Simulation summary

Within r2SCAN, Br2Cl4STl2 [No. 139] is found to have a compression modulus of 20 GPa. Al2GaN4Y [No. 12] was studied in TASK, where its conduction-band effective mass equals 0.47 m0. Within TM, Al6AsNP4 [No. 156] is found to have a ΔHf of -0.5 eV/atom. Within LDA, Sr8Ir4Fe3Co [R3m] is found to have a calculated band gap of 0.0 eV. Within r²SCAN+SOC, HfTi2Zn2Al2 [Cm] (Cm order with 50% unlike pairs) (remark: doubtful: it includes the strain energy of another functional's geometry) is found to have a ΔHf of -0.3 eV/atom. Within HSE06, CoMgRuZr [No. 216] is found to have a calculated band gap of 0.0 eV. Within r2SCAN, MgRh2Sn2Y [No. 164] (fixed MgYRh2Ge2 cell) is found to have a compression modulus of 173 GPa. NbCo4Ge3 [I4/mmm] was studied in PBEsol, where its magnetic moment equals 0.3 μB per atom. Within PET-MAD-S 1.6 (machine-learned potential), O4Ti2Zn [No. 227] (biaxial ε∥ = +1%, (111) plane) is found to have a volume of 11 Å³/atom. Within HSE06, NbSbTi [No. 129] is found to have a compression modulus of 154 GPa. Within r²SCAN-L, Mn3Cu2IrSi6 [C2/m] is found to have a ΔHf of 0.0 eV/atom. CHfTa2 [No. 63] was studied in LDA (remark: doubtful: it includes the strain energy of another functional's geometry), where its E_rel (reference: Cmmm ordering, 67% unlike pairs) equals 125.7 meV atom⁻¹. Within HSE06, LiCd3Ta2Pd18 [I4mm] is found to have a DOS near EF (about ±0.4 eV) of 0.433 states/eV per atom. Co2NiSn [No. 123] was studied in WC, where its magnetic moment equals 0.5 μB per atom. Cu2O5Sr2 [No. 55] (-2.4% strain applied along the [100] axis) was studied in HSEsol (remark: doubtful), where its calculated lowest direct bandgap equals 0.692 eV. Within r2SCAN, NaNbO6Sc2 [No. 146] is found to have a ΔHf of -3.3 eV/atom. Within HSE06, Ba2Bi2Zn [No. 72] (-2.4% strain applied along the [010] axis) is found to have a longest Ba–X distance (X = first-shell neighbor) of 3.739 Å and an average strain perpendicular to the loading direction of 0.511 %. Within SevenNet-0 (machine-learned potential), AlPt8 [No. 139] (-3% strain applied along the [001] axis) is found to have a strain energy per atom of 2.169 meV atom⁻¹ and an axial stress under uniaxial loading (tensile positive) of -1.418 GPa. Within LDA, CoCuTi6 [No. 139] is found to have a calculated band gap of 0.0 eV. titanium [No. 225] was studied in r2SCAN, where its DOS near EF (about ±0.2 eV) equals 1.568 states/eV per atom, its average Fermi velocity equals 3.487 10⁵ m/s, its polycrystalline shear modulus in the Voigt-Reuss-Hill approximation equals 39.44 GPa, its Hill-averaged Young's modulus equals 106.1 GPa, its elastic stiffness constant C11 equals 137.8 GPa and its elastic stiffness constant C12 equals 101.9 GPa. Experiment gives Ti (P63/mmc) a shear modulus of 44.8 GPa (polycrystal, annealed) and a Young's modulus of 110 GPa (annealed). Within MACE-MPA-0 (machine-learned potential), TiMnRh2 [P4/mmm] (remark: not the ground state) is found to have a volume of 14 Å³/atom. Within PBEsol, CoCuO4 [No. 109] (under 12 GPa) is found to have a DOS near EF (about ±0.4 eV) of 0.667 states/eV per atom, a spin polarisation of the electronic states near the Fermi level of -14.91 % and a largest atomic spin magnetic moment of 0.847 μ_B. S3Se7Sn3Ta2 [No. 156] was studied in r²SCAN+rVV10, where its volume equals 24 Å³/atom. Ni4W [No. 87] (+1.2% strain applied along the [110] axis) was studied in LDA, where its DOS near EF (about ±0.2 eV) equals 0.909 states/eV per atom. Within PET-MAD-S 1.6 (machine-learned potential), CaSe2Y [No. 166] is found to have a volume of 25 Å³/atom. ordered Sr0.5Ca0.5Pb2O5 [No. 1] was studied in PBEsol, where its ΔHf equals -1.5 eV/atom. AgNaSe [No. 67] was studied in DD-r²SCANH, where its calculated band gap equals 3.5 eV. Within r2SCAN, Hf3S5Se3Sn [No. 156] (remark: doubtful: it includes the strain energy of another functional's geometry) is found to have a ΔHf of -1.4 eV/atom. Within r2SCAN, Sc4C3 [I-43d] (-2.4% biaxial strain in the (110) plane) is found to have a calculated band gap of 0.4 eV. S3Se2TeZr3 [No. 156] (biaxial ε∥ = +0.8%, (0001) plane) was studied in rev-vdW-DF2, where its volume equals 25 Å³/atom. Within r2SCAN, BiIn2LaSe4 [No. 10] (biaxial ε∥ = -2.4%, (010) plane) is found to have a strain energy per atom of 8.156 meV atom⁻¹ and an average in-plane normal stress (+ tensile, − compressive) of -1.804 GPa. Within r2SCAN, rhombohedral dichromium triselenide [No. 148] is found to have a calculated band gap of 0.0 eV.